DFT results

Formula	Symmetry	Case	Theory	Remark	Result
ordered MoSe1.25Te0.75	Cm	-	rVV10	-	heat of formation -0.42 eV per atom
CoNiAs(010)	Pnma	film 5.2 angstroms in thickness	LDA	-	density of states N(E) averaged over approximately EF ± 0.2 eV 0.745 states/eV per atom
Sr3Zn2Al7	C2/m	neutral Al vacancy (7-fold site), 36-atom cell, from the pure elements	r2SCAN+rVV10	doubtful: it includes the strain energy of another functional's geometry	energy of formation 1.38 eV
HfPdGa2(100)	Pnma	film 13.0 angstroms in thickness	rev-vdW-DF2	doubtful: it includes the strain energy of another functional's geometry	surface energy γ 1.90 J/m^2
rock-salt GaTe	Fm-3m	I substituting for Te, 1 in 16	PBEsol	-	unit cell dimension a 5.826 Å; average distance from the dopant site to its 6 nearest neighbors 3.014 Å; ΔV/V (per-atom volumes) 1.052 %
TlCrVI6	P312	-	TASK	-	total magnetic moment per atom 0.67 μB per atom
Pd2GeO6	C2/m	two-dimensional structure, layer number N = 1	r2SCAN+D3(BJ)	-	average nearest-neighbor distance ⟨dNN⟩ 1.951 Å; vertical height h between the lowest and highest atoms 1.983 Å; unit cell dimension a 2.965 Å; b-axis lattice constant 15.52 Å
HfMoN2	Pnma	-	PET-OMAD-S (machine-learned potential)	-	heat of formation -1.31 eV per atom
Sn2SiGeN4	Cm	-	r2SCAN	-	average distance from Ge to its 4 nearest neighbors 1.876 Å; average distance from Si to its 4 nearest neighbors 1.764 Å
AuAsS4	P-1	-	DD-RSH-CAM	-	calculated largest Eg near the Fermi energy 2.331 eV; calculated energy separation between the highest filled and lowest empty states 2.331 eV
TiCr2O6	P-31m	-	MACE-MPA-0 (machine-learned potential)	-	elastic tensor component C44 96.51 GPa; highest zone-center phonon frequency of the computed cell 625.4 cm-1; Poisson's ratio from the Hill-averaged bulk and shear moduli 0.303; polycrystalline longitudinal sound velocity 8.072 km s⁻¹; isotropic aggregate VS 4.288 km s⁻¹; θD from elastic constants 657.9 K
Ti2ZrMoSe8	C2/m	two-dimensional structure, layer number N = 1	HSE06	-	work function 5.67 eV